Simulation summary

rhombohedral Bi2 Li2 Na2 Sr1 (R-3m, no. 166) by r²SCAN+rVV10 -> ΔEf -0.74 eV/atom
β-Y2Si2O7 (C2/m, no. 12) by r²SCAN -> ΔEf -3.50 eV/atom
c-Zr3N4 by r²SCAN+rVV10 -> ΔEf -1.84 eV/atom
(012) triclinic Cd1 Cs4 Hg1 Sn2 surface (P-1, no. 2) by r²SCAN+rVV10 -> surface energy γ 0.24 J m-2
(01-15) rhombohedral F1 Na4 surface (R-3m, no. 166) by r²SCAN -> surface energy γ 0.19 J m-2
(100) cubic Ag1 O1 surface (Pm-3n, no. 223) by r²SCAN -> work function φ 5.70 eV
(01-11) trigonal Be3 Ni2 Si1 surface (P-3m1, no. 164), NSP calculation by PBEsol -> surface energy γ 1.98 J m-2
(010) monoclinic O20 Sb4 Si4 Sr1 Tl2 surface (Pc, no. 7) by r²SCAN+rVV10 -> surface energy γ 1.49 J m-2